{"compound": "Co4InMg", "space_group": "#216", "method": "r2SCAN", "local magnetic moment on Mg [Bohr magnetons]": -0.10, "local magnetic moment on Co [Bohr magnetons]": 1.93, "local magnetic moment on In [Bohr magnetons]": -0.03}
{"compound": "Am2O2Se", "space_group": "#164", "method": "r2SCAN", "local magnetic moment on Am [Bohr magnetons]": 5.44, "local magnetic moment on O [Bohr magnetons]": -0.08, "local magnetic moment on Se [Bohr magnetons]": -0.12}